{"compound": "IrCo₂", "space_group": "C2/c", "method": "DFT (PBE)", "lattice constant a [Å]": 7.764, "lattice constant b [Å]": 4.514, "lattice constant c [Å]": 4.912, "density [g/cm³]": 14.08, "mean distance to the nearest neighbour [Å]": 2.559, "β of the conventional cell [°]": 121.8}
{"compound": "ErNi₄Ag", "space_group": "F4̄3m", "system": "-1% (001) biaxial strain", "method": "DFT (PBEsol)", "largest spin moment on one atom [μB]": 2.651, "mean in-plane stress, positive in tension [GPa]": -2.391}
{"compound": "LaLuTaNbO₈", "space_group": "P2", "system": "-1% (010) biaxial strain", "method": "MACE-MPA-0 (machine-learned potential)", "volume [Å³ per atom]": 13}
{"compound": "WMoTeSe₃", "space_group": "P1", "system": "+2% [001] uniaxial strain, lateral dimensions fixed", "method": "GLLB-SC", "electron effective mass [electron masses]": 0.85}